Calculated properties

formula & symmetry & case & method & remark & CBM depth below vacuum [eV] \\
\hline
Sn4TeS7 & P3m1 & sheet, 1 layer & DFT-LDA & doubtful & 5.6 \\